At the HSE12 level, rock-salt CaO (space group Fm-3m) shows a theoretical smallest direct gap of 6.258 eV. In experiments on CaO (Fm-3m), the smallest direct gap is 6.88 eV (NaCl type, single crystal, 2 K, direct gap at X point). According to PET-OMAD-S (machine-learned potential), löllingite (FeAs<sub>2</sub>) (at 8 gigapascals) (remark: without LO-TO splitting) has a highest zone-center phonon of 359 cm⁻¹.